Formula & Space group & Method & Remark & Highest zone-center phonon [cm⁻¹] \\
\hline
Cu3LaS3 & P-31m & DFT (r2SCAN) & without LO-TO splitting & 323 \\
cobalt thiogallate (CoGa2S4) & I-42m & DFT (r2SCAN) & without LO-TO splitting & 369 \\
AgAs2CuK4 & C2/m & r2SCAN+rVV10 & without LO-TO splitting & 268 \\
Cs3F7Sn & P4/mbm & DFT (r2SCAN) & has imaginary modes; without LO-TO splitting & 569 \\